When Ti on W's site in 2H-WS2 [P63/mmc] (2H polytype, at the measured lattice, charge 0, atom: W with 6 S at 2.39 to 2.40 Å, 3.2 Å from the defect) is calculated with HSE06 ΔSCF on r²SCAN geometries (remark: such values missed their lab check, which had only other elements), the W 4f binding energy shift with respect to the pristine bulk is -0.29 eV.